Calculated properties

Crystal  Functional  Remark  Thermochemical threshold Eth(0 K) [eV]
the gas-phase dissociative electron attachment e⁻ + TaO(NH2)2 → Ta(NH2)2⁻ + O  PBE0-D3(BJ)//ωB97X-D3(BJ)  not checked against measurements  7.93
gas-phase dissociative ionization e⁻ + SiCl3(NEt2) → SiCl2(NEt2) + Cl⁺ + 2 e⁻  ωB97M-V//ωB97X-D3(BJ)  not checked against measurements  17.81
the gas-phase dissociative ionization e⁻ + WI6 → WI5 + I⁺ + 2 e⁻  B2GP-PLYP-D3(BJ)//ωB97X-D3(BJ)  not checked against measurements; includes a large, rough spin-orbit shift; the neutral has a lower form  11.44
gas-phase dissociative ionization e⁻ + SeH(OiPr) → Se(OiPr)⁺ + H + 2 e⁻  B2GP-PLYP-D3(BJ)//ωB97X-D3(BJ)  not checked against measurements  11.12
gas-phase EI fragmentation CF2Br + e⁻ → [CFBr]⁺ + F + 2e⁻  r2SCAN-D4//ωB97X-D3(BJ)  not checked against measurements  13.86
gas-phase ion-pair formation e⁻ + BMeEt → BMe⁺ + C2H5⁻ + e⁻  PBE0-D3(BJ)//ωB97X-D3(BJ)  not checked against measurements  12.19
the gas-phase dissociative ionization e⁻ + AlCpMe2 → AlCpMe + CH3⁺ + 2 e⁻  B2GP-PLYP-D3(BJ)//ωB97X-D3(BJ)  not checked against measurements  13.01
neutral loss of NCO on electron ionization of gaseous PCl2(NCO) (products: PCl2⁺ + NCO + 2 e⁻)  r2SCAN-D4//ωB97X-D3(BJ)  not checked against measurements  12.11